Computed values

We ran r2SCAN meta-GGA on a hafnium dopant on a vanadium site in VAg₂AsO₆ (P1̄, #2) (1 out of 4) and found that its net spin magnetization integrated over the cell is 1 μ_B and its highest spin moment of any atom is 0.259 μ_B. When an iridium dopant on a ruthenium site in Ru₂SrO₆ (P3̄1m, #162) (1 out of 6) is calculated with M08-HX, the net spin magnetization integrated over the cell is 1 μ_B and the highest spin moment of any atom is 2.365 μ_B. We ran r²SCAN+D3(BJ)-ATM on a silicon dopant on a nitrogen site in La₄NS₃Cl₃ (P6₃mc, #186) (1 out of 4) and found that its net spin magnetization integrated over the cell is 1 μ_B and its highest spin moment of any atom is 0.379 μ_B. When an arsenic dopant on a sulfur site in YbCsS₂ (R3̄m, #166) (1 out of 14) is calculated with EV93 (remark: 4f levels left out; 4f moments left out), the net spin magnetization integrated over the cell is 0.995 μ_B and the highest spin moment of any atom is 0.319 μ_B. When a bismuth dopant on a tellurium site (4-fold site) in InK₆Te₄Cl (P6₃mc, #186) (1 out of 16) is calculated with r²SCAN+D3(BJ)-ATM, the net spin magnetization integrated over the cell is 1 μ_B and the highest spin moment of any atom is 0.362 μ_B. When a neutral Co-on-Sc antisite in Sc2CoAl3 (P63/mmc) (36-atom cell) is calculated with GGA-PBEsol (remark: doubtful), the net spin magnetization integrated over the cell is 1.43 μ_B. We ran r2SCAN meta-GGA on a gadolinium dopant on an yttrium site in In₃ScY₂Se₆ (C2/m, #12) (1 out of 6) and found that its net spin magnetization integrated over the cell is 7 μ_B and its highest spin moment of any atom is 7.018 μ_B. When a zirconium dopant on a lithium site (site 2 of 2) in Föppl-structure LiO (1 out of 16) is calculated with rSCAN, the net spin magnetization integrated over the cell is 3 μ_B and the highest spin moment of any atom is 0.414 μ_B. We ran GGA-PBEsol on a zinc dopant on a boron site (next to 1 F and 3 O) in BiB₂O₄F (P3₂, #145) (1 out of 6) and found that its net spin magnetization integrated over the cell is 1 μ_B and its highest spin moment of any atom is 0.278 μ_B. When neutral strontium on the yttrium site (6-fold site) in Y₄CaSrS₈ (R3m, #160) (simulation box of 28 atoms) is calculated with GGA-PBEsol, the net spin magnetization integrated over the cell is 0.933 μ_B and the highest spin moment of any atom is 0.128 μ_B. When a neutral Ga vacancy (site 1 of 2) in Ga3AlN4 (Pmm2) (32-atom cell) is calculated with AK13, the net spin magnetization integrated over the cell is 3.001 μ_B and the highest spin moment of any atom is 0.564 μ_B. When a nitrogen dopant on an oxygen site (3-fold site) in AlLaGeO₅ (C2/c, #15) (1 out of 20) is calculated with r2SCAN meta-GGA, the net spin magnetization integrated over the cell is 1 μ_B and the highest spin moment of any atom is 0.664 μ_B. We ran SCAN+rVV10 on a tin dopant on an aluminum site (site 1 of 4) in Al₂GaAsSb₂ (P3m1, #156) (1 out of 16) (remark: doubtful: the moment doesn't fit the electron count, so bands are partly filled on this k-mesh) and found that its net spin magnetization integrated over the cell is 0.556 μ_B and its highest spin moment of any atom is 0.106 μ_B. When Se substituting for Cl (site 2 of 2) in Na2CaPbCl6 (R3) (1 in 18) is calculated with GGA-PBEsol, the net spin magnetization integrated over the cell is 1 μ_B and the highest spin moment of any atom is 0.671 μ_B. When a neutral missing hydrogen atom (site 3 of 3) in NaBH₃ (P1̄, #2) (simulation box of 60 atoms) is calculated with r²SCAN+D3(BJ)-ATM, the net spin magnetization integrated over the cell is 1 μ_B and the highest spin moment of any atom is 0.115 μ_B. When a selenium dopant on an indium site in InSb (P3m1, #156) (1 out of 18) is calculated with CAM-B3LYP, the net spin magnetization integrated over the cell is 1 μ_B and the highest spin moment of any atom is 0.064 μ_B.